[r2SCAN+rVV10] BaMg2Sb2(10-11) with a CaO(100) overlayer, coincidence cell 2: ideal work of separation = 0.571 J/m^2, shortest distance across the interface = 2.05 Å, dipole potential step across the interface = -1.48 eV
[r2SCAN+rVV10] Cu(001) on N-ended Ta2N(11−21) (ε-Fe2N structure): ideal work of separation = 2.27 J/m^2, adhesion work (no more than twice the surface energy of the metal) = 2.27 J/m^2, wetting angle = 82.9 °, vertical distance across the interface = 1.50 Å